Simulation summary

PBEsol run on cubic SrMoO3 [Pm-3m] finished: N(E) within ~0.2 eV of EF = 0.372 states/eV per atom
revPBE run on ordered Ta0.5Nb0.5N [P3m1, #156] finished: N(E) within ~0.2 eV of EF = 0.255 states/eV per atom, Fermi velocity averaged over the Fermi surface = 3.269 10⁵ m/s
PBE+D3(BJ) run on Pd3Ga2AlI2 [I-4m2, #119] finished: N(E) within ~0.2 eV of EF = 0.297 states/eV per atom
r2SCAN run on K3Bi2 [C2/c, #15] (remark: doubtful) finished: N(E) within ~0.2 eV of EF = 0.731 states/eV per atom
PW91 run on bcc V finished: N(E) within ~0.2 eV of EF = 1.814 states/eV per atom, Fermi velocity averaged over the Fermi surface = 3.854 10⁵ m/s
PBEsol run on VTaC2 [I41/amd, #141] finished: N(E) within ~0.2 eV of EF = 0.494 states/eV per atom
PBE run on Li2H2AsCl [Pm, #6], lattice fixed to that of Li2H2PCl finished: N(E) within ~0.2 eV of EF = 0.060 states/eV per atom
LDA run on NiTe2 [P63/mmc, #194] finished: N(E) within ~0.2 eV of EF = 0.516 states/eV per atom